Simulation summary

Crystal, System, Functional, Remark, Core-level Si 2p3/2 binding-energy shift (relative to Si bonded to O and 3 C in gaseous SiMe3(OH)) [eV]
hydroxyl-covered monoclinic HfO₂(1̄11) with OH densities of 2.3 nm⁻² (terminal) and 2.3 nm⁻² (bridging), "Si atom (bonded to O and 3 C) of intact adsorbed SiMe3(OH), coverage 0.76 per nm²", PBEsol ΔSCF on r2SCAN+rVV10 geometries, not checked against measurements, -0.33